LAK on r²SCAN geometries run on amorphous-phase InGaZnO4, O atom (bonded to 2 In and 1 Ga; 3.09 Å from the defect) at an O vacancy (charge 0; the missing O was bonded to 2 In and 1 Ga; nearest metals In at 1.4 Å, Ga at 1.7 Å, In at 2.2 Å, Ga at 3.7 Å and Ga at 3.7 Å) (remark: such values missed their lab check; a learned potential made the glass) finished: ¹⁷O quadrupole coupling constant (C_Q) = 4.72 MHz